Within EAM (force field), tetragonal Co5Ni4 (space group I4/mmm) (remark: without LO-TO splitting) is found to have a top zone-centre optical mode of 282 cm-1.
Mo2Co3Si (space group P63/mmc) (on the lattice of Mn2Co3Si) was studied in DFT (PBEsol), where its bulk elastic modulus equals 334 GPa.
Experimentally, In2O3 (bixbyite, Ia-3) has a formation enthalpy of -926 kJ/mol. Within r2SCAN meta-GGA, In2O3 (space group Cmc21) is found to have an enthalpy of formation of -1.51 eV/atom.
Within DFT (PBEsol), trigonal HgZn7S6Se2 (space group P3m1) is found to have a strong-absorption onset (α = 10 μm⁻¹) of 2.858 eV, an optical reflectance for 589 nm light of 23.68 %, a n(589 nm) of 2.877, an optical constant k at λ = 589 nm of 0.215, a n(193 nm) of 2.138 and an optical constant k at λ = 193 nm of 2.107.